## isolated system of one neutral magnesium atom and one neutral thallium atom, lowest state found, E(AB) − E(A) − E(B)
scalar-relativistic LDA results
remark: not checked against measurements
pair potential V(r) at r = 0.6 Å: 808.9 eV
pair potential V(r) at r = 0.7 Å: 482.5 eV
pair potential V(r) at r = 0.8 Å: 303.0 eV

## isolated system of one neutral aluminum atom and one neutral iridium atom, lowest state found, E(AB) − E(A) − E(B)
scalar-relativistic r2SCAN results
remark: not checked against measurements
pair potential V(r) at r = 0.25 Å: 9389.9 eV
pair potential V(r) at r = 0.3 Å: 5994.5 eV
pair potential V(r) at r = 0.35 Å: 4024.1 eV
pair potential V(r) at r = 0.4 Å: 2805.9 eV
pair potential V(r) at r = 0.45 Å: 1998.7 eV
pair potential V(r) at r = 0.5 Å: 1445.2 eV

## isolated system of one neutral phosphorus atom and one neutral mercury atom, lowest state found, E(AB) − E(A) − E(B)
scalar-relativistic PBE0 results
remark: not checked against measurements
pair potential V(r) at r = 2 Å: 1.435 eV
pair potential V(r) at r = 2.2 Å: 0.519 eV
pair potential V(r) at r = 2.4 Å: 0.048 eV
pair potential V(r) at r = 2.6 Å: -0.094 eV

## an isolated pair of neutral P and Ag atoms, lowest electronic state found, relative to the separate atoms
scalar-relativistic PBE0 results
remark: not checked against measurements
pair potential V(r) at r = 0.25 Å: 7615.6 eV
pair potential V(r) at r = 0.3 Å: 5051.4 eV
pair potential V(r) at r = 0.35 Å: 3514.5 eV
pair potential V(r) at r = 0.4 Å: 2466.2 eV
pair potential V(r) at r = 0.45 Å: 1765.9 eV
pair potential V(r) at r = 0.5 Å: 1297.6 eV

## isolated system of one neutral titanium atom and one neutral rhodium atom, lowest state found, E(AB) − E(A) − E(B)
scalar-relativistic LDA results
remark: not checked against measurements
pair potential V(r) at r = 0.25 Å: 10153.1 eV
pair potential V(r) at r = 0.3 Å: 6716.2 eV
pair potential V(r) at r = 0.35 Å: 4492.4 eV
pair potential V(r) at r = 0.4 Å: 3133.1 eV
pair potential V(r) at r = 0.45 Å: 2252.0 eV
pair potential V(r) at r = 0.5 Å: 1656.2 eV

## isolated system of one neutral copper atom and one neutral palladium atom, lowest state found, E(AB) − E(A) − E(B)
scalar-relativistic ωB97M-V results
remark: not checked against measurements
pair potential V(r) at r = 0.7 Å: 591.2 eV
pair potential V(r) at r = 0.8 Å: 349.1 eV
pair potential V(r) at r = 0.9 Å: 215.2 eV
pair potential V(r) at r = 1 Å: 134.9 eV
pair potential V(r) at r = 1.1 Å: 84.88 eV
pair potential V(r) at r = 1.2 Å: 53.57 eV

## isolated system of one neutral potassium atom and one neutral titanium atom, lowest state found, E(AB) − E(A) − E(B)
scalar-relativistic CCSD(T) results
remark: not checked against measurements; less sure, as one determinant describes the pair poorly
pair potential V(r) at r = 0.5 Å: 890.9 eV
pair potential V(r) at r = 2 Å: 2.454 eV
pair potential V(r) at r = 2.2 Å: 1.379 eV
pair potential V(r) at r = 2.4 Å: 0.776 eV
pair potential V(r) at r = 2.6 Å: 0.395 eV
pair potential V(r) at r = 2.8 Å: 0.158 eV

## an isolated pair of neutral Cl and Sr atoms, lowest electronic state found, relative to the separate atoms
scalar-relativistic PBE0 results
remark: not checked against measurements
pair potential V(r) at r = 1.1 Å: 86.20 eV
pair potential V(r) at r = 1.2 Å: 58.65 eV
pair potential V(r) at r = 1.3 Å: 40.23 eV
pair potential V(r) at r = 1.4 Å: 27.55 eV
pair potential V(r) at r = 1.5 Å: 18.19 eV
pair potential V(r) at r = 1.6 Å: 11.38 eV

## isolated system of one neutral technetium atom and one neutral tantalum atom, lowest state found, E(AB) − E(A) − E(B)
scalar-relativistic LDA results
remark: not checked against measurements
pair potential V(r) at r = 0.35 Å: 10447.8 eV
pair potential V(r) at r = 0.4 Å: 7145.5 eV
pair potential V(r) at r = 0.45 Å: 4987.8 eV
pair potential V(r) at r = 0.5 Å: 3500.3 eV
pair potential V(r) at r = 0.6 Å: 1843.2 eV
pair potential V(r) at r = 0.7 Å: 1043.5 eV

## isolated system of one neutral nitrogen atom and one neutral rubidium atom, lowest state found, E(AB) − E(A) − E(B)
scalar-relativistic r2SCAN results
remark: not checked against measurements
pair potential V(r) at r = 1.6 Å: 2.632 eV
pair potential V(r) at r = 1.8 Å: 1.200 eV
pair potential V(r) at r = 2 Å: -0.225 eV
pair potential V(r) at r = 2.2 Å: -0.871 eV

## an isolated pair of neutral Ar and Cu atoms, lowest electronic state found, relative to the separate atoms
scalar-relativistic ωB97M-V results
remark: not checked against measurements
pair potential V(r) at r = 0.5 Å: 1005.9 eV
pair potential V(r) at r = 0.6 Å: 544.8 eV
pair potential V(r) at r = 0.7 Å: 300.7 eV
pair potential V(r) at r = 0.8 Å: 176.2 eV
pair potential V(r) at r = 0.9 Å: 109.2 eV
pair potential V(r) at r = 1 Å: 70.21 eV

## an isolated pair of neutral Na and Cr atoms, lowest electronic state found, relative to the separate atoms
scalar-relativistic LDA results
remark: not checked against measurements
pair potential V(r) at r = 1.6 Å: 4.234 eV
pair potential V(r) at r = 1.8 Å: 1.709 eV
pair potential V(r) at r = 2 Å: 0.379 eV
pair potential V(r) at r = 2.2 Å: -0.363 eV
pair potential V(r) at r = 2.4 Å: -0.760 eV
pair potential V(r) at r = 2.6 Å: -0.942 eV

## isolated system of one neutral sulfur atom and one neutral vanadium atom, lowest state found, E(AB) − E(A) − E(B)
scalar-relativistic MP2 results
remark: not checked against measurements; less sure, as one determinant describes the pair poorly
pair potential V(r) at r = 1.1 Å: 40.88 eV
pair potential V(r) at r = 1.2 Å: 25.43 eV

## isolated system of one neutral krypton atom and one neutral hafnium atom, lowest state found, E(AB) − E(A) − E(B)
scalar-relativistic PBE0 results
remark: not checked against measurements; lacks spin-orbit coupling, which matters here
pair potential V(r) at r = 1.8 Å: 10.08 eV
pair potential V(r) at r = 2 Å: 4.869 eV
pair potential V(r) at r = 2.2 Å: 2.413 eV
pair potential V(r) at r = 2.4 Å: 1.209 eV
pair potential V(r) at r = 2.6 Å: 0.648 eV
pair potential V(r) at r = 2.8 Å: 0.380 eV

## isolated system of one neutral tin atom and one neutral xenon atom, lowest state found, E(AB) − E(A) − E(B)
scalar-relativistic MP2 results
remark: not checked against measurements
pair potential V(r) at r = 2.4 Å: 1.869 eV
pair potential V(r) at r = 2.6 Å: 0.786 eV
pair potential V(r) at r = 2.8 Å: 0.256 eV
pair potential V(r) at r = 3 Å: 0.012 eV
pair potential V(r) at r = 3.25 Å: -0.099 eV

## isolated system of one neutral chlorine atom and one neutral molybdenum atom, lowest state found, E(AB) − E(A) − E(B)
scalar-relativistic PBE0 results
remark: not checked against measurements
pair potential V(r) at r = 1.2 Å: 47.56 eV
pair potential V(r) at r = 1.3 Å: 30.11 eV
pair potential V(r) at r = 1.4 Å: 18.72 eV
pair potential V(r) at r = 1.5 Å: 11.00 eV
pair potential V(r) at r = 1.6 Å: 5.653 eV
pair potential V(r) at r = 1.8 Å: -0.406 eV

## isolated system of one neutral neon atom and one neutral antimony atom, lowest state found, E(AB) − E(A) − E(B)
scalar-relativistic PBE0 results
remark: not checked against measurements
pair potential V(r) at r = 1.1 Å: 56.21 eV
pair potential V(r) at r = 1.2 Å: 35.64 eV
pair potential V(r) at r = 1.3 Å: 23.02 eV
pair potential V(r) at r = 1.4 Å: 15.21 eV
pair potential V(r) at r = 1.5 Å: 10.33 eV
pair potential V(r) at r = 1.6 Å: 7.245 eV

## isolated system of one neutral cobalt atom and one neutral strontium atom, lowest state found, E(AB) − E(A) − E(B)
scalar-relativistic LDA results
remark: not checked against measurements
pair potential V(r) at r = 1.2 Å: 34.30 eV
pair potential V(r) at r = 1.3 Å: 19.32 eV
pair potential V(r) at r = 1.4 Å: 10.09 eV
pair potential V(r) at r = 1.5 Å: 4.538 eV
pair potential V(r) at r = 1.6 Å: 1.341 eV
pair potential V(r) at r = 1.8 Å: -1.215 eV

## isolated system of one neutral sulfur atom and one neutral yttrium atom, lowest state found, E(AB) − E(A) − E(B)
scalar-relativistic PBE0 results
remark: not checked against measurements
pair potential V(r) at r = 0.2 Å: 11385.0 eV
pair potential V(r) at r = 0.25 Å: 6970.6 eV
pair potential V(r) at r = 0.3 Å: 4548.8 eV
pair potential V(r) at r = 0.35 Å: 3145.1 eV
pair potential V(r) at r = 0.4 Å: 2271.9 eV
pair potential V(r) at r = 0.45 Å: 1651.5 eV

## isolated system of one neutral cadmium atom and one neutral gold atom, lowest state found, E(AB) − E(A) − E(B)
scalar-relativistic Hartree-Fock results
remark: not checked against measurements
pair potential V(r) at r = 0.9 Å: 487.8 eV
pair potential V(r) at r = 1 Å: 312.0 eV
pair potential V(r) at r = 1.1 Å: 203.5 eV
pair potential V(r) at r = 1.2 Å: 134.1 eV
pair potential V(r) at r = 1.3 Å: 89.90 eV
pair potential V(r) at r = 1.4 Å: 59.92 eV

## an isolated pair of neutral He and Ir atoms, lowest electronic state found, relative to the separate atoms
scalar-relativistic CCSD(T) results
remark: not checked against measurements; lacks spin-orbit coupling, which matters here
pair potential V(r) at r = 0.6 Å: 140.4 eV
pair potential V(r) at r = 0.7 Å: 80.63 eV
pair potential V(r) at r = 0.8 Å: 47.40 eV
pair potential V(r) at r = 0.9 Å: 28.00 eV
pair potential V(r) at r = 1 Å: 16.42 eV
pair potential V(r) at r = 1.1 Å: 9.527 eV

## isolated system of one neutral carbon atom and one neutral strontium atom, lowest state found, E(AB) − E(A) − E(B)
scalar-relativistic r2SCAN results
remark: not checked against measurements
pair potential V(r) at r = 0.9 Å: 67.93 eV
pair potential V(r) at r = 1 Å: 40.64 eV
pair potential V(r) at r = 1.1 Å: 24.31 eV
pair potential V(r) at r = 1.2 Å: 14.58 eV
pair potential V(r) at r = 1.3 Å: 8.682 eV
pair potential V(r) at r = 1.4 Å: 5.019 eV

## isolated system of one neutral magnesium atom and one neutral krypton atom, lowest state found, E(AB) − E(A) − E(B)
scalar-relativistic r2SCAN results
remark: not checked against measurements
pair potential V(r) at r = 1.1 Å: 62.50 eV
pair potential V(r) at r = 1.2 Å: 44.68 eV
pair potential V(r) at r = 1.3 Å: 31.81 eV
pair potential V(r) at r = 1.4 Å: 22.53 eV
pair potential V(r) at r = 1.5 Å: 15.92 eV
pair potential V(r) at r = 1.6 Å: 11.28 eV

## isolated system of one neutral oxygen atom and one neutral argon atom, lowest state found, E(AB) − E(A) − E(B)
scalar-relativistic ωB97M-V results
remark: not checked against measurements
pair potential V(r) at r = 1.4 Å: 3.105 eV
pair potential V(r) at r = 1.5 Å: 2.247 eV
pair potential V(r) at r = 1.6 Å: 1.827 eV
pair potential V(r) at r = 1.8 Å: 1.636 eV
pair potential V(r) at r = 2 Å: 0.970 eV
pair potential V(r) at r = 2.2 Å: 0.433 eV

## an isolated pair of neutral Cl and Ar atoms, lowest electronic state found, relative to the separate atoms
scalar-relativistic ωB97M-V results
remark: not checked against measurements
pair potential V(r) at r = 1.6 Å: 9.440 eV
pair potential V(r) at r = 1.8 Å: 4.670 eV
pair potential V(r) at r = 2 Å: 2.215 eV
pair potential V(r) at r = 2.2 Å: 1.001 eV
pair potential V(r) at r = 2.4 Å: 0.424 eV
pair potential V(r) at r = 2.6 Å: 0.158 eV

## an isolated pair of neutral Si and Tc atoms, lowest electronic state found, relative to the separate atoms
scalar-relativistic ωB97M-V results
remark: not checked against measurements
pair potential V(r) at r = 0.5 Å: 1140.9 eV
pair potential V(r) at r = 0.6 Å: 648.1 eV
pair potential V(r) at r = 0.7 Å: 396.9 eV
pair potential V(r) at r = 0.8 Å: 251.5 eV
pair potential V(r) at r = 0.9 Å: 160.0 eV
pair potential V(r) at r = 1 Å: 100.3 eV

## isolated system of one neutral manganese atom and one neutral yttrium atom, lowest state found, E(AB) − E(A) − E(B)
scalar-relativistic ωB97M-V results
remark: not checked against measurements
pair potential V(r) at r = 0.25 Å: 10022.0 eV
pair potential V(r) at r = 0.3 Å: 6659.0 eV
pair potential V(r) at r = 0.35 Å: 4427.2 eV
pair potential V(r) at r = 0.4 Å: 3056.3 eV
pair potential V(r) at r = 0.45 Å: 2194.3 eV
pair potential V(r) at r = 0.5 Å: 1609.4 eV

## an isolated pair of neutral Na and Br atoms, lowest electronic state found, relative to the separate atoms
scalar-relativistic Hartree-Fock results
remark: not checked against measurements
pair potential V(r) at r = 0.5 Å: 798.2 eV
pair potential V(r) at r = 0.6 Å: 470.3 eV
pair potential V(r) at r = 0.7 Å: 276.3 eV
pair potential V(r) at r = 0.8 Å: 165.1 eV
pair potential V(r) at r = 0.9 Å: 102.8 eV
pair potential V(r) at r = 1 Å: 67.05 eV

## an isolated pair of neutral Mn and Co atoms, lowest electronic state found, relative to the separate atoms
scalar-relativistic ωB97M-V results
remark: not checked against measurements
pair potential V(r) at r = 1.2 Å: 21.12 eV
pair potential V(r) at r = 1.3 Å: 13.47 eV
pair potential V(r) at r = 1.4 Å: 8.658 eV
pair potential V(r) at r = 1.5 Å: 5.724 eV
pair potential V(r) at r = 1.6 Å: 4.025 eV
pair potential V(r) at r = 1.8 Å: 1.561 eV

## isolated system of one neutral aluminum atom and one neutral lead atom, lowest state found, E(AB) − E(A) − E(B)
scalar-relativistic PBE0 results
remark: not checked against measurements; lacks spin-orbit coupling, which matters here
pair potential V(r) at r = 1.6 Å: 11.24 eV
pair potential V(r) at r = 1.8 Å: 4.314 eV
pair potential V(r) at r = 2 Å: 0.971 eV
pair potential V(r) at r = 2.2 Å: -0.870 eV
pair potential V(r) at r = 2.4 Å: -1.783 eV

## an isolated pair of neutral Na and Pd atoms, lowest electronic state found, relative to the separate atoms
scalar-relativistic PBE0 results
remark: not checked against measurements
pair potential V(r) at r = 1.1 Å: 53.66 eV
pair potential V(r) at r = 1.2 Å: 33.86 eV
pair potential V(r) at r = 1.3 Å: 21.30 eV
pair potential V(r) at r = 1.4 Å: 13.43 eV
pair potential V(r) at r = 1.5 Å: 8.463 eV
pair potential V(r) at r = 1.6 Å: 5.288 eV

## isolated system of one neutral sodium atom and one neutral zirconium atom, lowest state found, E(AB) − E(A) − E(B)
scalar-relativistic Hartree-Fock results
remark: not checked against measurements
pair potential V(r) at r = 0.5 Å: 916.8 eV
pair potential V(r) at r = 0.6 Å: 516.0 eV
pair potential V(r) at r = 0.7 Å: 300.8 eV
pair potential V(r) at r = 0.8 Å: 187.0 eV
pair potential V(r) at r = 0.9 Å: 123.6 eV
pair potential V(r) at r = 1 Å: 85.45 eV